Computed values

formula & case & method & remark & rate of change of the formation energy with equibiaxial tensile strain in (001), charge +1, Fermi level at the top of the valence band [meV/%] & strain derivative of the defect formation energy under uniaxial tension along [100], charge state +1, Fermi level at the VBM [meV/%] \\
\hline
monoclinic HfO2 & W_{i} center, in its lowest form at each charge & HSE06 & the supercell may bias an open shell's anisotropy; not checked against measurements & -86 & -70 \\